Simulation summary

Compound, Method, Remark, Result, measured
tetragonal HgCdTe2(001) [zincblende (100)] on zinc-blende silver iodide (100), HSE06, not checked against measurements, VBM of HgCdTe2 relative to AgI 0.24 eV; CBM of HgCdTe2 relative to AgI -1.58 eV, -
"chalcopyrite magnesium germanium phosphide (101) on tetragonal silver aluminum selenide (101), coincidence cell 4", r2SCAN+rVV10 with dielectric-dependent hybrid r2SCAN band edges, this method missed its lab check, VBM of MgGeP2 relative to AgAlSe2 0.19 eV; CBM of MgGeP2 relative to AgAlSe2 -0.33 eV, -
tetragonal indium sulfide (001) on anticotunnite cesium sulfide (100), r2SCAN+rVV10 with HSE06 band edges, -, VBM of In2S3 relative to Cs2S -1.80 eV; CBM of In2S3 relative to Cs2S -3.09 eV, -
Amm2 BaTiO3(010) on F-43m GaN(110), r2SCAN+rVV10 with HSE06 band edges, -, VBM of BaTiO3 relative to GaN -1.87 eV; CBM of BaTiO3 relative to GaN -1.36 eV, -
"chalcopyrite magnesium germanium arsenide (100) on chalcopyrite magnesium germanium phosphide (100), coincidence cell 3", r2SCAN+rVV10 with dielectric-dependent hybrid r2SCAN band edges, not checked against measurements, VBM of MgGeAs2 relative to MgGeP2 0.50 eV; CBM of MgGeAs2 relative to MgGeP2 -0.08 eV, -
tetragonal barium hydride iodide (001) on tin selenide (010) [Cmcm], r2SCAN+rVV10 with HSE06 band edges, -, VBM of BaHI relative to SnSe -1.73 eV; CBM of BaHI relative to SnSe 1.27 eV, -
Pnnm FeAs2(001) on I41/a CaWO4(101), r2SCAN+rVV10 with HSE06 band edges, -, VBM of FeAs2 relative to CaWO4 3.05 eV; CBM of FeAs2 relative to CaWO4 -1.21 eV, -
cubic lanthanum aluminate (110) on silica(110) [I-42d], r2SCAN+rVV10 with HSE06 band edges, -, VBM of LaAlO3 relative to SiO2 1.99 eV; CBM of LaAlO3 relative to SiO2 -0.97 eV, the interface of SiO2 with LaAlO3: valence band offset 2.5 eV (LaAlO3's edge is the higher)
"tetragonal InGaAs2(001) [zincblende (100)] on tetragonal zinc tin phosphide (100), coincidence cell 2", HSE06, not checked against measurements, VBM of InGaAs2 relative to ZnSnP2 0.36 eV; CBM of InGaAs2 relative to ZnSnP2 -0.77 eV, -
Cmcm BaPdS2(010) on P21/c SrNb2O6(101), r2SCAN+rVV10 with HSE06 band edges, -, VBM of BaPdS2 relative to SrNb2O6 3.03 eV; CBM of BaPdS2 relative to SrNb2O6 -0.28 eV, -
I41/a AgTcO4(001) on Ia-3 Ho2O3(100), r2SCAN+rVV10 with HSE06 band edges, 4f levels left out, VBM of AgTcO4 relative to Ho2O3 -0.77 eV; CBM of AgTcO4 relative to Ho2O3 -3.79 eV, -
tetragonal K2HgO2(001) on monoclinic strontium dialuminate (110), r2SCAN+rVV10 with HSE06 band edges, -, VBM of K2HgO2 relative to SrAl4O7 0.68 eV; CBM of K2HgO2 relative to SrAl4O7 -1.62 eV, -
cubic VFeSb(110) on tetragonal HgCdTe2(100) [zincblende (110)], r2SCAN+rVV10 with HSE06 band edges, -, VBM of VFeSb relative to HgCdTe2 0.04 eV; CBM of VFeSb relative to HgCdTe2 1.05 eV, -
triclinic HZO(001) [baddeleyite (001)] on eulytine-type bismuth germanate (100), r2SCAN+rVV10 with HSE06 band edges, -, VBM of HfZrO4 relative to Bi4Ge3O12 -0.65 eV, -
monoclinic yttrium sulfide (10-1) on orthorhombic SrCaSi(001), r2SCAN+rVV10 with HSE06 band edges, -, VBM of Y2S3 relative to SrCaSi -2.00 eV; CBM of Y2S3 relative to SrCaSi -0.49 eV, -
"tetragonal zinc tin arsenide (100) on cubic cadmium sulfide (100), coincidence cell 2", r2SCAN+rVV10, not checked against measurements, VBM of ZnSnAs2 relative to CdS 1.03 eV; CBM of ZnSnAs2 relative to CdS -0.21 eV, -
tetragonal CuBSe2(101) on cubic lead titanate (110), r2SCAN+rVV10 with HSE06 band edges, -, VBM of CuBSe2 relative to PbTiO3 2.02 eV; CBM of CuBSe2 relative to PbTiO3 1.65 eV, -
post-perovskite CaPtO3(010) on tetragonal barium titanate (210), r2SCAN+rVV10 with HSE06 band edges, -, VBM of CaPtO3 relative to BaTiO3 0.83 eV; CBM of CaPtO3 relative to BaTiO3 0.66 eV, -
"cubic gallium arsenide (100) on tetragonal cadmium tin phosphide (100), coincidence cell 3", r2SCAN+rVV10 with HSE06 band edges, not checked against measurements, VBM of GaAs relative to CdSnP2 0.34 eV; CBM of GaAs relative to CdSnP2 0.44 eV, -
orthorhombic thallium(III) fluoride (101) on triclinic HZO(001) [baddeleyite (001)], r2SCAN+rVV10 with HSE06 band edges, -, VBM of TlF3 relative to HfZrO4 -2.36 eV; CBM of TlF3 relative to HfZrO4 -4.49 eV, -
rhombohedral molybdenum disulfide (0001) on trigonal silicon nitride (10-10), r2SCAN+rVV10 with HSE06 band edges, -, VBM of MoS2 relative to Si3N4 0.02 eV; CBM of MoS2 relative to Si3N4 -4.72 eV, -
P-4m2 AlGaAs2(100) [zincblende (110)] on Pm-3m BaZrO3(100), r2SCAN+rVV10 with HSE06 band edges, -, VBM of AlGaAs2 relative to BaZrO3 2.87 eV; CBM of AlGaAs2 relative to BaZrO3 -0.06 eV, -
rhombohedral calcium hexafluoroplatinate (01-12) on cubic magnesium germanide (110), r2SCAN+rVV10 with HSE06 band edges, -, VBM of CaPtF6 relative to Mg2Ge -3.54 eV; CBM of CaPtF6 relative to Mg2Ge 0.68 eV, -
rhombohedral chromium tribromide (0001) on cubic magnesium germanide (110), r2SCAN+rVV10 with HSE06 band edges, -, VBM of CrBr3 relative to Mg2Ge -2.28 eV; CBM of CrBr3 relative to Mg2Ge 0.30 eV, -
orthorhombic lanthanum yttrium oxide (001) on rhombohedral boron subarsenide (10-11), r2SCAN+rVV10 with HSE06 band edges, -, VBM of LaYO3 relative to B6As -1.37 eV; CBM of LaYO3 relative to B6As 1.59 eV, -
I-42d CuGaTe2(110) on P21/c As2Se3(010), r2SCAN+rVV10 with HSE06 band edges, -, VBM of CuGaTe2 relative to As2Se3 0.95 eV; CBM of CuGaTe2 relative to As2Se3 0.19 eV, -
"cubic gallium phosphide (110) on cubic germanium(110), coincidence cell 3", r2SCAN+rVV10 with HSE06 band edges, this method missed its lab check, VBM of GaP relative to Ge -1.12 eV; CBM of GaP relative to Ge 0.42 eV, "the interface of Ge with GaP: valence band offset 0.8 eV (Ge's edge is the higher, Ge overlayer on f substrate, photoemission), conduction band offset 0.77 eV (GaP's edge is the higher, (110) face, amorphous Ge on GaP(110), photoemission)"
orthorhombic perovskite calcium manganite (010) on cubic carbon(100), r2SCAN+rVV10 with HSE06 band edges, -, VBM of CaMnO3 relative to C -0.04 eV; CBM of CaMnO3 relative to C -3.43 eV, -
monoclinic tantalum oxynitride (100) on ferroelectric orthorhombic hafnium oxide (100), r2SCAN+rVV10 with HSE06 band edges, -, VBM of TaON relative to HfO2 1.31 eV; CBM of TaON relative to HfO2 -1.66 eV, -
"B3 beryllium telluride (110) on tetragonal AlGaAs2(112) [zincblende (110)], coincidence cell 4", r2SCAN+rVV10 with HSE06 band edges, this method missed its lab check, VBM of BeTe relative to AlGaAs2 -0.12 eV; CBM of BeTe relative to AlGaAs2 0.52 eV, -
P-4m2 InGaAs2(001) [zincblende (100)] on P-3m1 CaMg2As2(10-11), r2SCAN+rVV10 with HSE06 band edges, -, VBM of InGaAs2 relative to CaMg2As2 0.26 eV; CBM of InGaAs2 relative to CaMg2As2 -1.02 eV, -
tetragonal CdZnTe2(100) [zincblende (110)] on cubic ScAuSn(110), r2SCAN+rVV10 with HSE06 band edges, -, VBM of CdZnTe2 relative to ScAuSn -1.40 eV; CBM of CdZnTe2 relative to ScAuSn -0.03 eV, -